1. wurtzite InSb [P63mc], +1.6% biaxial strain in the (0001) plane: GGA-PBE lattice strain perpendicular to the (0001) planes -0.760 %
2. PbMgSSe [R3m]: GGA-PBE average electron effective mass 0.38 m_0
3. Y2Rb2S3O [#6]: MACE-MPA-0 (machine-learned potential) lowest Γ-point phonon frequency excluding acoustic modes (imaginary reported as negative) 45.41 cm^-1
4. ZrHfSi2O8 [#10], constrained to the HfZrTi2O8 lattice: GGA-PBE (remark: doubtful) harmonic average of the effective mass of holes over crystal directions 1.052 m_0
5. Ga2InHg3C3 [#189]: PET-MAD-S 1.6 (machine-learned potential) elastic constant C44 16.01 GPa, Poisson's ratio (Voigt–Reuss–Hill average) 0.320, polycrystalline longitudinal elastic wave velocity vl 3.759 km/s, polycrystalline shear wave velocity 1.934 km/s, ΘD (elastic) 247.0 K
6. WMoS2Se2 [R3m], at 2 GPa: GFN1-xTB (tight binding) V/N 17.6 Å³/atom
7. BiLiCd [#129]: GGA-PBEsol (remark: without LO-TO splitting) top zone-centre optical mode 306 cm^-1
8. CdSnS2 [#187]: r2SCAN meta-GGA (remark: doubtful: it includes the strain energy of another functional's geometry) E_f -0.35 eV per atom